Calculated properties

## WCu [#10]
DFT-r2SCAN results
calculated bandgap energy: 0.00 eV

## LiAgFeNbO5 [#5]
DFT-HSE06 results
calculated bandgap energy: 3.01 eV

## TaNb2O5 [#148]
DFT-r2SCAN results
calculated bandgap energy: 0.38 eV

## Rb3SeS2 [#71]
DD-RSH-CAM with spin-orbit coupling results
calculated bandgap energy: 3.96 eV